First-principles data

AlGaInSb₃ [Amm2] / PET-OMat-S (machine-learned potential) / lowest zone-centre optic mode frequency (negative when imaginary) 13.64 cm-1
MgPd2Cu [Fm-3m] / MACE-MPA-0 (machine-learned potential) / lowest zone-centre optic mode frequency (negative when imaginary) 125.7 cm-1